Crystal & System & Theory & Remark & Result \\
\hline
amorphous In-Ga-Zn oxide (In:Ga:Zn = 4:2:3) & Ga atom (bonded to 4 O; 3.96 Å from the defect) at interstitial H (charge +1; as a hydroxyl; nearest metals Zn at 2.5 Å, Zn at 2.7 Å, Zn at 2.8 Å, In at 2.9 Å and Ga at 3.6 Å) & LAK on r2SCAN geometries & such values missed their lab check; a learned potential made the glass & ⁷¹Ga QCC (C_Q) -19.7 MHz \\
amorphous form of Ga$_2$O$_3$ & Ga atom (bonded to 4 O; 2.76 Å from the defect) at interstitial H (charge -1; as a hydroxyl; nearest metals Ga at 2.4 Å, Ga at 2.4 Å, Ga at 2.8 Å, Ga at 3.2 Å and Ga at 3.4 Å) & HSE06 on r2SCAN geometries & such values missed their lab check; a learned potential made the glass; metals trap two of the electrons, and in HSE06 such forms are almost never as stable as charge +1; includes a lasting rearrangement of the glass & ⁷¹Ga QCC (C_Q) -7.2 MHz \\
amorphous In-Ga-Zn oxide (In:Ga:Zn = 3:1:2) & Ga atom (bonded to 5 O; 3.88 Å from the defect) at interstitial H (charge +1; as a hydroxyl; nearest metals Zn at 2.4 Å, In at 2.7 Å, In at 2.7 Å, In at 2.7 Å and Ga at 3.4 Å) & r²SCAN & such values missed their lab check; a learned potential made the glass & ⁷¹Ga QCC (C_Q) -14.9 MHz; EFG asymmetry parameter η 0.74 \\
a-In–Ga–Zn–O with cation ratio In:Ga:Zn = 3:2:1 & Ga atom (bonded to 5 O; to 6 O without the defect; 2.83 Å from the defect) at interstitial H (charge -1; as H on metal; nearest metals Ga at 1.8 Å, In at 2.0 Å, Zn at 2.4 Å, In at 2.5 Å and Ga at 2.8 Å) & r²SCAN & such values missed their lab check; a learned potential made the glass; usually not the lowest form at this charge; includes a lasting rearrangement of the glass & ⁷¹Ga QCC (C_Q) 17.3 MHz; EFG asymmetry parameter η 0.83 \\